DFT results

Task: estimate the a search for surface states (r²SCAN) result for stannite ZnCu2SiTe4 (remark: may differ on a face or cut of like energy; a narrow gap among heavy atoms, without spin-orbit coupling).
Answer: computed reach of empty surface states into the gap 0.00 eV, computed reach of filled surface states into the gap 0.00 eV and computed part of the gap that surface states fill 0.00 eV

Task: estimate the r²SCAN+rVV10 result for LiMgPdSb (lithium magnesium palladium antimonide) in F-43m.
Answer: bulk modulus 82 GPa

Task: estimate the r²SCAN result for Sc3GaN (scandium gallium nitride) in Pm-3m.
Answer: density 4.35 g/cm³, energy above competing phases -83 meV/atom, cohesive energy 5.23 eV/atom and states at Fermi level 0.44 per eV per atom

Task: estimate the r²SCAN result for a (110)-oriented surface of K-Ag compound K3Ag2 in C2/c.
Answer: adsorption energy of H by r2SCAN -0.15 eV, adsorption energy of CO by r2SCAN -0.58 eV and adsorption energy of H less that of CO by r2SCAN 0.43 eV

Task: estimate the r²SCAN+rVV10 result for a neutral Se vacancy in In5As3Se3 in Cm.
Answer: change of the net moment by a vacancy 0.00 μB

Q: What does r²SCAN+rVV10 give for Al2ZnSiN4 in I-42m?
A: The shear modulus is 130 GPa and the Young's modulus is 324 GPa.

Q: What does r²SCAN give for a (001)-oriented surface of Fe-Co compound Fe2Co in Cmcm?
A: The work function is 4.88 eV.

Task: estimate the r²SCAN result for the (10-11) surface of Zr5Ge4 in P63/mcm.
Answer: surface energy 1.80 J/m2

Task: estimate the r²SCAN result for the U-Fe-Ga compound UFeGa in Amm2.
Answer: bulk modulus 89 GPa

Task: estimate the GGA-PBEsol result for a (10-12)-oriented surface of YHf2N3 (yttrium hafnium nitride) in P-3m1.
Answer: work function 2.04 eV

Q: What does r²SCAN give for Co2Ge3 (cobalt germanide) in C2/c (remark: the magnetic order is undecided)?
A: The largest atomic moment is 0.09 μB, the magnetisation is 0.02 T, the size of the spin polarisation at Fermi level is 40 % and the lead of parallel spins over the best other order is 1 meV per magnetic atom.

Task: estimate the r²SCAN+U result for V3Mn3Li4Sb2O16 in P1.
Answer: density 4.76 g/cm³ and energy above competing phases 42 meV/atom